{"formula": "TiTaSi4", "sg": "Amm2", "xc": "r2SCAN meta-GGA", "DOS within ~0.4 eV of EF [states/eV per atom]": 0.389}
{"formula": "Mg2BeCd2Te5", "sg": "No. 8", "case": "As incorporated on the Te sublattice (site 3 of 5), 1 in 15", "xc": "r2SCAN meta-GGA", "calculated largest spacing between adjacent energy levels near the Fermi level [eV]": 1.929, "calculated occupied-unoccupied gap [eV]": 0.000}
{"formula": "SnZnTe2", "sg": "No. 160", "case": "2D form, 1 layer", "xc": "MACE-MPA-0+D3(BJ) (machine-learned potential)", "cleavage energy [J/m²]": 0.4}
{"formula": "HfZr2TiO8", "sg": "No. 65", "case": "La incorporated on the Zr sublattice, 12.5% La", "xc": "DFT (PBEsol)", "calculated largest spacing between adjacent energy levels near the Fermi level [eV]": 2.566, "calculated occupied-unoccupied gap [eV]": 0.000}
{"formula": "ordered Zr0.5Ti0.5S3", "sg": "No. 6", "case": "2D form, 1 layer", "xc": "PET-OMat-S+D3(BJ) (machine-learned potential)", "cleavage energy [J/m²]": 0.4}
{"formula": "CaPdBr6", "sg": "No. 148", "xc": "DFT (PBEsol)", "calculated largest spacing between adjacent energy levels near the Fermi level [eV]": 0.690, "calculated occupied-unoccupied gap [eV]": 0.690}
{"formula": "L10 FeNi", "sg": "No. 123", "case": "(110) facet, 5.2 Å film", "xc": "PW91", "remark": "doubtful: it includes the strain energy of another functional's geometry", "surface formation energy [J/m²]": 2.3}
{"formula": "AgCuGa2Se4", "sg": "No. 82", "case": "neutral O at an interstitial site, 32-atom cell, from the pure elements", "xc": "DFT (PBEsol)", "formation enthalpy [eV]": -0.5}
{"formula": "B2 NiGa", "case": "neutral Ga-site vacancy, 32-atom cell, Ga-rich", "xc": "DFT-LDA", "remark": "doubtful: it includes the strain energy of another functional's geometry", "formation enthalpy [eV]": 1.8}
{"formula": "Na2LiSc3S6", "sg": "P2/m", "case": "Zr substituting for Sc (site 1 of 2), 1 in 6", "xc": "WC", "remark": "doubtful", "net spin magnetic moment per cell [μB]": 0.003, "highest spin magnetic moment among all atomic sites [μB]": 0.001}
{"formula": "TaW2Si6", "sg": "No. 12", "case": "(100) facet, 15.8 Å film", "xc": "DFT (PBEsol)", "DOS within ~0.2 eV of EF [states/eV per atom]": 0.432}
{"formula": "ordered Ge0.5Sn0.5O2", "sg": "No. 65", "case": "(010) facet, 6.6 Å film", "xc": "DFT-LDA", "valence band maximum below the vacuum level [eV]": 8.0}
{"formula": "ThCr2Si2-type BaRu2As2", "sg": "I4/mmm", "case": "(101) surface, 7.9 Å film", "xc": "DFT (PBEsol)", "work function [eV]": 3.9}
{"formula": "Ge3Si3C2", "sg": "P3m1", "case": "Al substituting for Ge (next to 1 Ge and 3 Si), 1 in 12", "xc": "DFT (PBE)", "DOS within ~0.4 eV of EF [states/eV per atom]": 0.166}
{"formula": "Be5ZnO6", "sg": "Cm", "xc": "PBE+D3(BJ)", "V/N [Å^3/atom]": 8}
{"formula": "MoSSe", "sg": "No. 8", "case": "2D form, 2 layers", "xc": "DFT-LDA", "remark": "doubtful", "EA [eV]": 4.0}
{"formula": "molybdenum(VI) oxide-II", "case": "P incorporated on the O sublattice (site 2 of 3), 1 in 24", "xc": "DFT-LDA", "remark": "doubtful: it includes the strain energy of another functional's geometry", "ΔE_sub [eV]": 4.6}
{"formula": "Li4NH (lithium nitride hydride)", "sg": "No. 88", "case": "(001) facet, 7.4 Å film", "xc": "LAK", "EA [eV]": 1.5}
{"formula": "ordered Ge0.5Si2.5N4", "sg": "No. 166", "case": "neutral Ge-on-Si antisite defect (4-fold site), 28-atom cell, from the pure elements", "xc": "r2SCAN meta-GGA", "remark": "doubtful: it includes the strain energy of another functional's geometry", "formation enthalpy [eV]": 2.2}
{"formula": "bcc indium", "xc": "r2SCAN meta-GGA", "DOS within ~0.2 eV of EF [states/eV per atom]": 0.456, "average band velocity magnitude at EF [10⁵ m/s]": 15.35}
{"formula": "Bi4Sb2S9", "case": "2D form", "xc": "HSE06@PBE", "valence band maximum below the vacuum level [eV]": 6.3}
{"formula": "HfV2TiO8", "sg": "No. 6", "xc": "DFT (PBEsol)", "total magnetic moment per atom [μ_B/atom]": 0.2}
{"formula": "ordered Mg0.5Zn0.5Se", "sg": "No. 156", "case": "(11-20) facet, 8.2 Å film", "xc": "DFT-LDA", "EA [eV]": 4.0}
{"formula": "hcp copper", "sg": "No. 194", "case": "substitutional Zn, under -1.2% of biaxial strain in the (0001) plane, 4.17% Zn", "xc": "DFT (PBEsol)", "remark": "doubtful: differences from other cells or methods may come from unequal k-meshes, smearings or other settings", "unit-cell parameter c [angstrom]": 4.201, "average nearest-neighbor distance at the 12-coordinate dopant site [angstrom]": 2.535, "relative change in volume per atom [%]": 0.758}